formula	space group	system	method	remark	result
Ga2AlAs3	P3m1	neutral missing Ga atom (V_Ga) (site 1 of 2), 24-atom cell, chemical potentials of the pure elements	TPSS	doubtful: it includes the strain energy of another functional's geometry	formation energy 3.29 eV
Ti (titanium)	Fm-3m	neutral vacancy (V_Ti), supercell of 27 atoms	r2SCAN meta-GGA	-	mean outward shift of the defect site's first shell of neighbours 0.062 Å; largest shift of a host atom 0.062 Å